Compound, Space group, Case, Method, Substitutional energy [eV]
Sc3In3Ga2N8, C2/m, "C substituting for N (site 5 of 5), 1 in 24", DFT-PBEsol, 3.52